Computed values

Within HSE06 (relaxed in HSE06), interstitial H in amorphous In2O3 (in cells of 150 atoms) (150-atom sample no. 2, Fermi level at the conduction band minimum, against ½H2) (remark: a learned potential made the glass; the activation energy is too high, to judge by measurements on In-Ga-Zn oxides) is found to have an E_f + Em (lowest formation energy, long-range migration barrier), q = +1 of -0.38 eV.
Within HSE06 (relaxed in HSE06), H at an interstitial site in amorphous In-Si oxide (In:Si = 14:1 at. ratio) (152-atom sample no. 6, Fermi level at the conduction band minimum, against ½H2) (remark: a learned potential made the glass; the activation energy is too high, to judge by measurements on In-Ga-Zn oxides) is found to have an E_f + Em (lowest formation energy, long-range migration barrier), q = +1 of -0.20 eV.
H interstitial in amorphous In-Ga-Zn-O (In:Ga:Zn = 3:1:2) (168-atom sample no. 3, Fermi level at the conduction band minimum, against ½H2) was studied in r²SCAN (remark: a learned potential made the glass; the activation energy is too high, to judge by measurements; corrected for the glass's own relaxation), where its E_f + Em (lowest formation energy, long-range migration barrier), q = +1 equals -0.14 eV.
H interstitial in amorphous In-Hf-Zn-O (In:Hf:Zn = 3:1:2) (145-atom sample no. 1, Fermi level at the conduction band minimum, against ½H2) was studied in DD-PBE0 (remark: a learned potential made the glass; the activation energy is too high, to judge by measurements on In-Ga-Zn oxides), where its E_f + Em (lowest formation energy, long-range migration barrier), q = +1 equals 0.69 eV.
Within HSE06 (relaxed in HSE06), H in an interstitial position in amorphous In-Ga-Sn-Zn oxide (In:Ga:Sn:Zn = 2:1:1:2) (145-atom sample no. 4, Fermi level at the conduction band minimum, against ½H2) (remark: a learned potential made the glass; the activation energy is too high, to judge by measurements on In-Ga-Zn oxides) is found to have an E_f + Em (lowest formation energy, long-range migration barrier), q = +1 of 0.07 eV.
Within DD-PBE0, oxygen vacancy in amorphous In–Ga–O (In:Ga = 3:1) (180-atom sample no. 6, Fermi level at the conduction band minimum, against ½O2) (remark: a learned potential made the glass; not checked against measurements; corrected for the glass's own relaxation) is found to have an E_f + Em (lowest formation energy, long-range migration barrier), q = +2 of 3.34 eV.